Computed values

LDA predicts that a Ge atom occupying a Ga lattice site (GeGa) in In3GaAs4 (#156) (1 of 4 replaced) (remark: doubtful: the moment doesn't fit the electron count, so bands are partly filled on this k-mesh) has a net magnetic moment of the simulation cell (spin only) of 0.621 μB and a highest spin magnetic moment among all atomic sites of 0.135 μB. WC gives CsKPdH6 (#216) an E_form of -0.3 eV atom⁻¹. PET-OMat-S (machine-learned potential) gives the (10-11) surface of Mg4Zn3 (P63/m) (7.7 Å film) a surface energy per unit area of 0.7 J/m². PET-OMat-S (machine-learned potential) gives La2ScGe2(100) surface (#127) (d_slab = 14.9 Å) a surface energy per unit area of 1.1 J/m². r²SCAN predicts that a neutral Co vacancy in MnCoGa2 (I4/mmm) (32-atom cell, from the pure elements) (remark: doubtful: it relaxed to a cell whose proportions differ from the given one's by over 8%) has a formation energy E_f of 0.8 eV. HSE06 gives a neutral Sc interstitial (Sc_i) in Sc2NiIn (#123) (cell size N_atoms = 32) an electronic density of states near the Fermi level (within about 0.4 eV) of 0.450 states/eV per atom. SG4 predicts that a neutral vacant Ni site (VNi) (6-fold site) in FeNi3P2 (#15) (cell size N_atoms = 24) has an electronic density of states near the Fermi level (within about 0.4 eV) of 0.518 states/eV per atom. LDA gives an Y atom occupying a Cd lattice site (YCd) in chalcopyrite CdSnAs2 (1 of 8 replaced) (remark: doubtful: it includes the strain energy of another functional's geometry) a substitution energy E_sub of -0.9 eV. PBEsol predicts that Ag5BiTe6 (#12) has a cell volume per atom of 25 Å³ per atom. r²SCAN gives CrRu3(100) surface (#44) (d_slab = 5.3 Å) a calculated electronic band gap of 0.0 eV. r²SCAN gives RuCu2Al6(10-10) surface (#164) (d_slab = 10.5 Å) a work function Φ of 4.5 eV. PBEsol gives neutral Ti on the W site (TiW) (next to 12 Ti and 2 W) in TiW (#59) (titanium-rich, 32 atoms/cell) a formation energy E_f of 0.3 eV. GAM predicts that Ni substituting for Au (8-fold site) in Ca2Au3Zn4Sn (C222) (1 in 9) has an electronic density of states near the Fermi level (within about 0.4 eV) of 0.418 states/eV per atom. HSE06 predicts that the (101) surface of V6Ga2C (I4/mmm) (17.6 Å film) has an electronic density of states near the Fermi level (within about 0.2 eV) of 0.435 states/eV per atom. PBEsol+DMFT predicts that a thin (010)-oriented layer of Ta5Sn (around 14 Å thick, {110} surface in the parent cubic setting, substitutional V on the outermost Ta sites) has a largest lasting magnetic moment of any d shell in the paramagnetic regime of 2.265 μB and a largest instantaneous d-shell magnetic moment of 2.852 μB. HSE06 predicts that a neutral La vacancy (site 4 of 4) in La9ScSn2 (P4/mmm) (24-atom cell) has an electronic density of states near the Fermi level (within about 0.4 eV) of 1.004 states/eV per atom.